Within r2SCAN, rhombohedral ZrNb₃C₄ (R-3m) is found to have a crystal density of 7.44 g/cc, an energy above the lowest-energy combination of other phases of 9 meV atom⁻¹, a cohesive energy Ec of 7.67 eV per atom and a Fermi-level density of states of 0.34 per eV per atom.
tetragonal In₂BiP (I-42d) was studied in r2SCAN+rVV10, where its crystal density equals 6.29 g/cc, its energy above the lowest-energy combination of other phases equals 37 meV atom⁻¹, its cohesive energy Ec equals 3.01 eV per atom and its Fermi-level density of states equals 0.00 per eV per atom.
monoclinic Mg₄In₂Ga₅ (P2/m) was studied in r2SCAN, where its crystal density equals 5.12 g/cc, its energy above the lowest-energy combination of other phases equals 64 meV atom⁻¹, its cohesive energy Ec equals 2.44 eV per atom and its Fermi-level density of states equals 0.35 per eV per atom.
Within r2SCAN, monoclinic CaLaCuFeO₆ (Pc) is found to have a crystal density of 5.91 g/cc, an energy above the lowest-energy combination of other phases of 7 meV atom⁻¹, a cohesive energy Ec of 5.43 eV per atom and a Fermi-level density of states of 0.15 per eV per atom.
Within r2SCAN+rVV10, geversite (platinum diantimonide) is found to have a crystal density of 10.72 g/cc, a cohesive energy Ec of 4.43 eV per atom and a Fermi-level density of states of 0.039 per eV per atom. Experimentally, it has a density of 10.964 g/cm³ (300 K).
Within r2SCAN, Hf2CoIn (C2/m) is found to have a crystal density of 11.44 g/cc, an energy above the lowest-energy combination of other phases of 52 meV atom⁻¹, a cohesive energy Ec of 5.25 eV per atom and a Fermi-level density of states of 0.76 per eV per atom.
Within r2SCAN+U, monoclinic Ba₈V₇O₂₂ (C2/m) is found to have a crystal density of 5.42 g/cc and an energy above the lowest-energy combination of other phases of 0 meV atom⁻¹.
trigonal potassium dithionate (K₂S₂O₆) (P321) was studied in r2SCAN, where its crystal density equals 2.28 g/cc, its energy above the lowest-energy combination of other phases equals 27 meV atom⁻¹ and its cohesive energy Ec equals 4.24 eV per atom. When it is measured, the density is 2.27 g/cm³ (hexagonal).